Calculated properties

Calculations on rhombohedral ordered Ga0.8Al0.2As0.6Sb0.4 (space group R3m) (-2.4% biaxial strain in the (10-10) plane) with rev-vdW-DF2 yield a theoretical E_g of 0.00 eV.

Calculations on CaPdCu4 (space group F-43m) with hybrid DFT (HSE06) yield an incompressibility of 94 GPa.

Calculations on triclinic Cu1 Ga1 Hg2 S1 Te3 (space group P1) with PET-OMat-S (machine-learned potential) yield an incompressibility of 43 GPa.

Calculations on tetragonal B2 C2 Y1 (space group I4/mcm) with DFT (r2SCAN) yield a volume of 10.2 Å³ per atom.